Calculated properties

Task: estimate the HSE06 hybrid DFT result for palladium silver selenide (Pd5Ag2Se) (I4mm).
Answer: electronic density of states near the Fermi level (within about 0.2 eV) 0.273 states/eV per atom, modulus of rigidity (Hill average) 25.11 GPa, VRH Young's modulus 70.05 GPa, stiffness matrix element C11 117.0 GPa, stiffness matrix element C12 106.7 GPa and stiffness matrix element C13 92.61 GPa

Task: estimate the DFT (PBEsol) result for BaMoSe3 (P63/mmc).
Answer: electronic density of states near the Fermi level (within about 0.2 eV) 0.432 states/eV per atom, spin polarisation of the electronic states near the Fermi level 59.49 % and highest spin moment of any atom 1.093 μ_B

Q: What does DFT (PBEsol) give for Cu6InSn2 (C2/m) (on the lattice of Au6InSn2)?
A: The electronic density of states near the Fermi level (within about 0.2 eV) is 0.416 states/eV per atom.

Q: What does WC give for the Mn-Fe-Pt-Ni compound Mn3Fe3PtNi (P4mm)?
A: The electronic density of states near the Fermi level (within about 0.2 eV) is 1.470 states/eV per atom, the spin polarisation of the electronic states near the Fermi level is -12.96 % and the highest spin moment of any atom is 3.213 μ_B.

Q: What does optB88-vdW give for SSeTi (Cm)?
A: The electronic density of states near the Fermi level (within about 0.2 eV) is 0.550 states/eV per atom.

Q: What does r²SCAN+SOC give for the Au-Pd compound Au3Pd (I4/mmm)?
A: The electronic density of states near the Fermi level (within about 0.2 eV) is 0.315 states/eV per atom and the average v_F is 9.345 10⁵ m/s.

Q: What does DFT-LDA give for scandium carbide (Sc6C) (P-31m)?
A: The electronic density of states near the Fermi level (within about 0.2 eV) is 1.836 states/eV per atom.

Task: estimate the DFT-LDA result for TiNi7 (P-6m2) (on the lattice of VNi7) (remark: doubtful).
Answer: electronic density of states near the Fermi level (within about 0.2 eV) 1.534 states/eV per atom and spin polarisation of the electronic states near the Fermi level -29.28 %

Task: estimate the DFT (PBEsol) result for Cu3Au-type Cu3Pt (ε_biax = +1% in the (110) plane).
Answer: electronic density of states near the Fermi level (within about 0.2 eV) 0.486 states/eV per atom, strain energy 2.229 meV atom⁻¹ and mean in-plane stress σ_∥ (positive = tensile) 2.970 GPa

As measured, Eu (bcc, Im-3m) has an ordered moment of 5.9 μB (for Eu, neutron diffraction).
Q: What does PBEsol+U+SOC give for Eu (P63/mmc)?
A: The electronic density of states near the Fermi level (within about 0.2 eV) is 1.322 states/eV per atom, the highest spin moment of any atom is 6.841 μ_B and the largest single-atom μ_orb (magnitude) is 0.033 μ_B.

Q: What does vdW-DF2 give for cesium lithium vanadium iodide (Cs2LiVI6) (P-3m1) (+2% [0001] uniaxial strain)?
A: The electronic density of states near the Fermi level (within about 0.2 eV) is 0.724 states/eV per atom, the spin polarisation of the electronic states near the Fermi level is 99.31 %, the highest spin moment of any atom is 2.188 μ_B, the strain energy is 1.292 meV atom⁻¹ and the uniaxial stress (tension positive) is 0.470 GPa.

Task: estimate the r²SCAN+rVV10 result for MoSe4Ta2Te2 (P3m1) (+4.5% biaxial strain parallel to (0001), zero out-of-plane strain).
Answer: electronic density of states near the Fermi level (within about 0.2 eV) 0.708 states/eV per atom, strain energy 54.29 meV atom⁻¹ and mean in-plane stress σ_∥ (positive = tensile) 7.262 GPa

Task: estimate the r2SCAN meta-GGA result for the In-Bi compound InBi (P4/nmm) (-1% [110] uniaxial strain) (remark: doubtful: the k-mesh, or the interpolation on it, may be too coarse).
Answer: electronic density of states near the Fermi level (within about 0.2 eV) 0.230 states/eV per atom and average v_F 6.096 10⁵ m/s

Task: estimate the HSE06 hybrid DFT result for orthorhombic perovskite MoO3Sr (Imma) (under +2.25% shear between [100] and [001]) (remark: doubtful).
Answer: electronic density of states near the Fermi level (within about 0.2 eV) 0.344 states/eV per atom, strain energy 2.090 meV atom⁻¹ and τ 2.551 GPa

Q: What does DFT (PBEsol) give for the Ti-Pt-Ga compound Ti4PtGa (I422) (ε_biax = +2.4% in the (110) plane)?
A: The electronic density of states near the Fermi level (within about 0.2 eV) is 1.256 states/eV per atom, the strain energy is 5.496 meV atom⁻¹ and the mean in-plane stress σ_∥ (positive = tensile) is 2.278 GPa.

Task: estimate the DFT (PBEsol) result for PS2Sc4Se (P2/m) (ε_biax = -1% in the (100) plane).
Answer: electronic density of states near the Fermi level (within about 0.2 eV) 0.410 states/eV per atom, strain energy 1.868 meV atom⁻¹ and mean in-plane stress σ_∥ (positive = tensile) -1.568 GPa

Task: estimate the DFT (PBEsol) result for the Ba-Au compound BaAu (Pm-3m).
Answer: electronic density of states near the Fermi level (within about 0.2 eV) 0.799 states/eV per atom, average v_F 6.243 10⁵ m/s, modulus of rigidity (Hill average) 16.38 GPa, VRH Young's modulus 43.21 GPa, energy difference ΔE with respect to the Pnma phase 37.40 meV atom⁻¹ and Poisson's ratio (Voigt–Reuss–Hill average) 0.319

Task: estimate the rev-vdW-DF2 result for In4N2AsSb (Pmm2).
Answer: electronic density of states near the Fermi level (within about 0.2 eV) 0.256 states/eV per atom

Task: estimate the OFR2 result for uranium iridium boride (UIr3B2) (P6/mmm).
Answer: electronic density of states near the Fermi level (within about 0.2 eV) 0.748 states/eV per atom, spin polarisation of the electronic states near the Fermi level 65.58 % and highest spin moment of any atom 2.014 μ_B

Q: What does r2SCAN meta-GGA give for MnCo3Pt2Ni2 (P-4m2) (at 8 GPa)?
A: The electronic density of states near the Fermi level (within about 0.2 eV) is 0.550 states/eV per atom, the spin polarisation of the electronic states near the Fermi level is -50.19 % and the highest spin moment of any atom is 3.695 μ_B.

Q: What does AM05 give for the Ti-Ni-Cd compound TiNi4Cd3 (I4/mmm)?
A: The electronic density of states near the Fermi level (within about 0.2 eV) is 0.581 states/eV per atom.

Q: What does r2SCAN meta-GGA give for cesium technetium fluoride (Cs2TcF6) (P-3m1) (remark: doubtful: the average over energy may be far from the value at the Fermi level itself, and can even change the other way)?
A: The electronic density of states near the Fermi level (within about 0.2 eV) is 1.828 states/eV per atom.

Task: estimate the optB88-vdW+SOC result for titanium iridium germanide (TiIr2Ge) (Fm-3m).
Answer: electronic density of states near the Fermi level (within about 0.2 eV) 1.336 states/eV per atom

Q: What does DFT (PBEsol) give for V3Fe4 (I4/mmm) (+2% biaxial strain in the (001) plane) (remark: doubtful)?
A: The electronic density of states near the Fermi level (within about 0.2 eV) is 0.589 states/eV per atom, the spin polarisation of the electronic states near the Fermi level is -0.67 %, the highest spin moment of any atom is 2.086 μ_B, the strain energy is 10.01 meV atom⁻¹ and the mean in-plane stress σ_∥ (positive = tensile) is 6.842 GPa.